{"formula": "a-HfO2 slab with 6.7 surface OH per nm²", "case": "reaction O-H* + Hf(NMe2)4 → O-Hf(NMe2)3* + HNMe2 (Hf(NMe2)4 = tetrakis(dimethylamido)hafnium) at a full inhibitor layer of butanoic acid (bound by nPrCOOH + OH* → C4H7O2* + H2O; 5.0 per nm²), less one molecule per cell,, 10 Pa gas pressure, 1.19 nm² cell", "xc": "transition-state theory on r²SCAN+rVV10", "remark": "not checked against measurements; a surface atom is drawn up, over an unknown barrier; an unconfirmed saddle; one patch of a glass that a learned potential made; the top may be a constrained point on the way into the layer; with estimated vibrations", "Arrhenius activation energy of the reaction from the adsorbed state (250 °C) [eV]": 1.21, "log10 of the prefactor of the reaction from the adsorbed state in s⁻¹ (250 °C)": 9.2, "log10 of the rate constant of the reaction from the adsorbed state in s⁻¹ (250 °C)": -2.4, "log10 of the reverse rate constant in s⁻¹ (250 °C)": 5.0, "log10 of the reaction probability per collision (250 °C)": -14.3}